According to optB88-vdW, NaSbSeS in P2/m has a mean electron mass of 0.20 electron masses.